DFT-PBEsol gives NaCl-type KH a Hill shear modulus of 11.13 GPa, an E_Hill of 26.67 GPa, an elastic stiffness constant C11 of 31.88 GPa, an elastic stiffness constant C12 of 6.12 GPa and an elastic stiffness constant C44 of 10.10 GPa.

rigid-ion Morse (force field) gives CaBaZr2O6 in Amm2 a Hill shear modulus of 93.95 GPa, an E_Hill of 233.2 GPa, a total-energy difference E − E_P4/mmm of -9.03 meV atom⁻¹, a Voigt-Reuss-Hill Poisson ratio ν_VRH of 0.241, a polycrystalline longitudinal sound velocity of 7.201 km/s and a transverse sound velocity vt of the polycrystalline aggregate of 4.205 km/s.